First-principles data

- amorphous InGaZnO4 of low density (5.53 g/cm³), Zn atom (bonded to 5 O; to 4 O without the defect; 3.23 Å from the defect) at an O vacancy (charge 0; the missing O was bonded to 1 In, 1 Ga and 1 Zn; nearest metals Zn at 2.2 Å, In at 2.2 Å, Ga at 2.6 Å, Zn at 3.2 Å and Zn at 3.3 Å): HSE06 on r2SCAN geometries (remark: such values missed their lab check; a learned potential made the glass; it may ionize in a larger cell; the sign means little, as η is near 1) ⁶⁷Zn quadrupolar coupling constant C_Q 22.0 MHz